H2O adsorbed on hydroxylated monoclinic HfO2(-111), with 2.3 terminal OH, 2.3 bridging OH and 2.3 H2O per nm², non-dissociative adsorption, θ = 0.76 nm⁻²
functional: r2SCAN+rVV10
shortest O-Hf bond length between adsorbate and surface: 2.28 Å
shortest O-H···O hydrogen bond length, from the adsorbate's H to the acceptor: 1.62 Å
largest adsorption-induced change in O-H bond length: 0.052 Å